First-principles data

r2SCAN run on Ca4P2Te in I-42d finished: mass per unit volume = 3.22 g/cc, atomization energy per atom = 3.98 eV/atom
r2SCAN run on Pt4Au5P in P-42m finished: mass per unit volume = 17.85 g/cc, E_hull (compound itself excluded from the hull) = 39 meV/atom, atomization energy per atom = 4.44 eV/atom, N(E_F) = 0.34 per eV per atom
r2SCAN run on Al3C2N in P6_3/mmc finished: mass per unit volume = 3.03 g/cc, E_hull (compound itself excluded from the hull) = 98 meV/atom, atomization energy per atom = 5.71 eV/atom
r2SCAN run on V2Si3C3H2S4 in P3m1 finished: mass per unit volume = 3.03 g/cc, atomization energy per atom = 5.03 eV/atom, N(E_F) = 0.155 per eV per atom
r2SCAN run on Sr9La6Al6Re4O35 in Immm finished: mass per unit volume = 6.81 g/cc, E_hull (compound itself excluded from the hull) = 38 meV/atom, atomization energy per atom = 6.26 eV/atom
r2SCAN+U+rVV10 run on CoTa2O7 in P-1 finished: mass per unit volume = 7.98 g/cc, E_hull (compound itself excluded from the hull) = 75 meV/atom
r2SCAN+U run on FeScTiO5 in P-1 finished: mass per unit volume = 4.17 g/cc
r2SCAN run on Au2Si3Bi in Cmcm, no spin finished: mass per unit volume = 8.55 g/cc, atomization energy per atom = 3.81 eV/atom, N(E_F) = 0.204 per eV per atom